First-principles data

We ran RPBE ΔSCF on r2SCAN+rVV10 geometries on a C atom (bonded to 3 H and Al) of intact adsorbed AlMe2(OiPr) on bare Ir(111) (coverage 0.98 per nm²) (remark: its lab check passed, but had no case like this; partly dissociated, with a bond stretched by over 18%) and found that its E$_{B}$(C 1s) (E$_{F}$ = 0, calibrated to one experimental line) is 283.20 eV.

We ran PBEsol ΔSCF on r2SCAN+rVV10 geometries on a C atom (in C9H24N3Zr; bonded to 2 H, N and C; one of 3 alike) of the adsorbed product of the step O-H* + Zr(NEtMe)4 → O-Zr(NEtMe)3* + HNEtMe on SiO$_{2}$(101) (α-cristobalite, single SiOH: 4.9 nm⁻²) (coverage 0.61 × 10¹⁴ cm⁻²) (remark: its lab check passed, but had no case like this; the product may have lower forms) and found that its C 1s BE (vs. E$_{vac}$ of the adsorbate-free surface, one-point calibration to experiment) is 290.86 eV.

When a C atom (in C8H24N4Ta; bonded to 3 H and N; C-N 1.46 Å) of reacted Ta(NMe2)5 (split into C8H24N4Ta (on W) and C2H6N (on W)) on pristine W(110) (coverage 0.88 × 10¹⁴ cm⁻²) is calculated with RPBE ΔSCF on r2SCAN+rVV10 geometries (remark: its lab check passed, but had no case like this; other products may be lower), the E$_{B}$(C 1s) (E$_{F}$ = 0, calibrated to one experimental line) is 285.50 eV.

We ran PBEsol ΔSCF on r2SCAN+rVV10 geometries on a C atom (bonded to 3 H and O) of intact adsorbed Hf(MeCp)2Me(OMe) on hydroxylated monoclinic HfO2(-111), with 2.3 terminal OH and 2.3 bridging OH per nm² (coverage 0.76 per nm²) (remark: its lab check passed, but had no case like this) and found that its C 1s BE (vs. E$_{vac}$ of the adsorbate-free surface, one-point calibration to experiment) is 291.03 eV.

When a C atom (bonded to H and 2 C, and to O of the surface) of intact adsorbed benzaldehyde on (0001) face of ruthenium with 25% of its hcp hollows filled by oxygen in a 2×2 superstructure (coverage 0.99 × 10¹⁴ cm⁻²) is calculated with PBEsol ΔSCF on r2SCAN+rVV10 geometries (remark: its lab check passed, but had no case like this; a bond of the surface opens), the E$_{B}$(C 1s) (E$_{F}$ = 0, calibrated to one experimental line) is 285.87 eV.

When a C atom (bonded to O and 2 C, and to Rh of the surface; C-O 1.40 Å, C-C 1.44 to 1.50 Å, C-surface Rh 2.12 Å) of intact adsorbed acetylacetone (enol) on bare Rh(111) (coverage 1.01 per nm²) is calculated with PBEsol ΔSCF on r2SCAN+rVV10 geometries (remark: its lab check passed, but had no case like this), the E$_{B}$(C 1s) (E$_{F}$ = 0, calibrated to one experimental line) is 285.81 eV.

When a C atom (in a molecule with no bond to the surface; bonded to 3 H and C) of intact adsorbed EtOH on (2×1)-reconstructed Si(100) surface with one Si–OH and one Si–H per dimer, all Si–OH on the same side of the row (coverage 0.85 × 10¹⁴ cm⁻²) is calculated with r2SCAN ΔSCF on r2SCAN+rVV10 geometries, the C 1s BE (vs. E$_{vac}$ of the adsorbate-free surface, one-point calibration to experiment) is 289.50 eV.

We ran RPBE ΔSCF on r2SCAN+rVV10 geometries on a C atom (in CH3; bonded to 3 H, and to 3 Mo of the surface) of reacted AlMe2Cl (split into CH3AlCl (on Mo and O) and CH3 (on Mo)) on (110) surface of molybdenum with a 2×1 superstructure of oxygen in threefold hollows at half-monolayer coverage (coverage 0.89 × 10¹⁴ cm⁻²) (remark: its lab check passed, but had no case like this; other products may be lower) and found that its E$_{B}$(C 1s) (E$_{F}$ = 0, calibrated to one experimental line) is 283.82 eV.

We ran RPBE ΔSCF on r2SCAN+rVV10 geometries on a C atom (bonded to 3 H and O; one of 4 alike) of gaseous tetramethoxotin (Sn(OMe)4) (isolated molecule) and found that its C 1s CEBE (vs. vacuum, calibrated to one measured line) is 291.96 eV and its C 1s XPS peak shift in binding energy, referenced to C with 4 bonded H neighbours in CH$_{4}$ vapour is 1.12 eV.

We ran PBEsol ΔSCF on r2SCAN+rVV10 geometries on a C atom (in C4H12NSi; bonded to 3 H and Si; one of 2 alike) of reacted SiMe2(NMe2)2 (split into C4H12NSi (on Al and O) and C2H6N (on Al)) on pristine (0001) facet of α-phase Al$_{2}$O$_{3}$ (coverage 0.73 × 10¹⁴ cm⁻²) (remark: its lab check passed, but had no case like this; other products may be lower) and found that its C 1s BE (vs. E$_{vac}$ of the adsorbate-free surface, one-point calibration to experiment) is 289.08 eV.

When a C atom (bonded to 2 H, C and S) of intact adsorbed EtSH on unpassivated germanium (100) in the p(2×2) tilted-dimer structure (coverage 0.78 × 10¹⁴ cm⁻²) is calculated with r2SCAN ΔSCF on r2SCAN+rVV10 geometries (remark: its lab check passed, but had no case like this; less sure, as electrons probably drifted into a level that the hole pulls down), the C 1s BE (vs. E$_{vac}$ of the adsorbate-free surface, one-point calibration to experiment) is 290.54 eV.

When a C atom (bonded to H, O and 2 C) of intact adsorbed iPrOH on pristine Cu(111) (coverage 1.14 × 10¹⁴ cm⁻²) is calculated with RPBE ΔSCF on r2SCAN+rVV10 geometries, the E$_{B}$(C 1s) (E$_{F}$ = 0, calibrated to one experimental line) is 286.41 eV.

When a C atom (bonded to 3 H and Al, and to Ti of the surface; one of 2 alike) of intact adsorbed AlMe3 on clean TiN(100) slab (coverage 0.86 × 10¹⁴ cm⁻²) is calculated with RPBE ΔSCF on r2SCAN+rVV10 geometries (remark: its lab check passed, but had no case like this; the hole is probably overscreened in this small cell), the E$_{B}$(C 1s) (E$_{F}$ = 0, calibrated to one experimental line) is 284.40 eV.

We ran r2SCAN ΔSCF on r2SCAN+rVV10 geometries on a C atom (in CH3; bonded to 3 H, and to Si of the surface; 1.5 Å above the adsorbate-free surface's top heavy atom) of reacted GaMe3 (split into CH3Ga (on Ni and Si) and 2 × CH3 (on Si)) on bare NiSi(010), in the setting Pnma, whose b is the shortest axis (coverage 0.89 per nm²) (remark: its lab check passed, but had no case like this; the thin slab distorts; the surface is metastable, as it has a lower form; other products may be lower) and found that its E$_{B}$(C 1s) (E$_{F}$ = 0, calibrated to one experimental line) is 283.71 eV.

We ran PBEsol ΔSCF on r2SCAN+rVV10 geometries on a C atom (bonded to O and 2 C; one of 2 alike) of intact adsorbed acetylacetone (enol) on clean InP(110) slab (coverage 0.68 × 10¹⁴ cm⁻²) (remark: its lab check passed, but had no case like this; less sure, as electrons probably drifted into a level that the hole pulls down) and found that its C 1s BE (vs. E$_{vac}$ of the adsorbate-free surface, one-point calibration to experiment) is 291.72 eV.

When a C atom (bonded to 3 H and C; one of 6 alike) of gaseous 1,4-di-tert-butyl-1,4-diazabutadiene (tBu-dad) (one molecule in free space) is calculated with PBEsol ΔSCF on r2SCAN+rVV10 geometries, the C 1s CEBE (vs. vacuum, calibrated to one measured line) is 290.23 eV and the C 1s XPS peak shift in binding energy, referenced to C with 4 bonded H neighbours in CH$_{4}$ vapour is -0.60 eV.